Task: estimate the DFT (r2SCAN) result for the (100) surface of cubic Zn₃MnSe₄ (#215).
Answer: γ_surf 0.6 J/m^2

Task: estimate the PBEsol+DMFT at 600 K with a fixed double counting, paramagnetic result for cubic Ti₃InN (#221).
Answer: E_g (DMFT, paramagnetic) 0.0 eV, mass renormalisation factor within DMFT 1.33, linear specific-heat coefficient γ (DMFT, per f.u.) 14.8 mJ/(mol K²), maximum DMFT instantaneous local moment √⟨m_z²⟩ 1.62 μB and maximum single-axis long-lived local moment of the paramagnetic phase from DMFT 0.27 μB